formula & system & functional & remark & core-level Ru 3d5/2 binding energy (from the Fermi level, calibrated to one measured line) [eV] & core-level Ru 3d5/2 binding-energy shift (relative to the substrate's own line) [eV] & initial-state part of the Ru 3d5/2 shift (relative to the substrate's own line) [eV] & final-state (screening) part of the Ru 3d5/2 shift (relative to the substrate's own line) [eV] \\
\hline
pristine Ru(0001) & surface Ru atom (bonded to 9 Ru, and to Cl of the adsorbate; level with the adsorbate-free surface's top heavy atom; one of 7 alike) beside the adsorbed product of the step MoOCl4 → MoOCl3* + Cl*, coverage 0.99 per nm² & r2SCAN ΔSCF on r2SCAN+rVV10 geometries & its lab check passed, but had no case like this; the product may have lower forms & 279.69 & -0.30 & -0.25 & -0.05 \\